Compound & Case & Theory & Highest harmonic vibrational frequency [cm^-1] \\
\hline
[Al(H2PO2)(H2O)5]2+ cation in aqueous media & octahedral, singlet, ligand bound by 1 O; ligand, in any protonation state: hypophosphite & B3LYP-D4/C-PCM with no outer waters & 3807 \\
aqueous [Ru(C2H4NO2)(H2O)4]²⁺ & octahedral, doublet, ligand bound by 1 amine N and 1 carboxyl O; ligand, in any protonation state: glycinate & B3LYP-D4/C-PCM with no outer waters & 3792 \\
aqueous [Ni(C2H4O7P2)(H2O)4]²⁻ & octahedral, triplet, ligand bound by 2 phosphoryl O, protonated at alcohol O; ligand, in any protonation state: 1-hydroxyethane-1,1-diphosphonate & B3LYP-D4/C-PCM with no outer waters & 3823 \\
uncharged aqueous species [Sb(H3SiO4)(OH)2(H2O)] & seesaw, singlet, ligand bound by 1 O, protonated at O ×3; ligand, in any protonation state: silicate & B3LYP-D4/C-PCM with no outer waters & 3828 \\
monocation [Zn(C3H3O4)(H2O)5]⁺ in water solution & octahedral, singlet, ligand bound by 1 carboxyl O, protonated at carboxyl O; ligand, in any protonation state: malonate & B3LYP-D4/C-PCM with no outer waters & 3828 \\
aqueous [SnCl(OH)(H2O)2] & seesaw, singlet & B3LYP-D4/C-PCM with no outer waters & 3822 \\
aqueous [WO2Cl2(OH)2]²⁻ & distorted octahedral, singlet & B3LYP-D4/C-PCM with no outer waters & 3751 \\
NbO(C3H2O4)(OH)2(H2O)⁻ (aq) & distorted octahedral, singlet, ligand bound by 2 carboxyl O; ligand, in any protonation state: malonate & B3LYP-D4/C-PCM with no outer waters & 3836 \\
uncharged aqueous species [Si(C6H4NO2)(OH)3] & trigonal bipyramidal, singlet, ligand bound by 1 carboxyl O and 1 ring N; ligand, in any protonation state: picolinate & B3LYP-D4/C-PCM with no outer waters & 3821 \\
[MoCl(H2O)5]2+ cation in aqueous media & octahedral, spin multiplicity 4 & B3LYP-D4/C-PCM with no outer waters & 3790 \\
monocation [Zn(C2H8N2)(OH)(H2O)2]⁺ in water solution & distorted trigonal bipyramidal, singlet, ligand bound by 2 amine N; ligand, in any protonation state: ethylenediamine & B3LYP-D4/C-PCM with no outer waters & 3838 \\
aqueous [Ce(OH)2(H2O)5]⁺ & distorted capped trigonal prismatic, doublet & B3LYP-D4/C-PCM with no outer waters & 3845 \\